DFT results

formula & space group & method & remark & effective mass of electrons [m₀] \\
\hline
In4Cu2SbPTe4 & C222 & r2SCAN & doubtful: the gap is so narrow that the bands may be inverted & 0.03 \\